{"formula": "pristine (110) surface of rutile TiO2", "case": "ordered monolayer of the sulfonic acid C10H5F17O3S (R-SO3H → RSO3* + H*, R = 1H,1H,2H,2H-perfluorodecyl, H* on a surface anion), 2.61 molecules per nm², 1 per cell", "xc": "r²SCAN+rVV10 on rev-vdW-DF2 geometries", "remark": "not checked against measurements; sensitive to the slab's thickness", "per-molecule reaction energy ΔEr (from the uncoated surface and gaseous reactant, ΔEr < 0 favorable) [eV]": -3.27}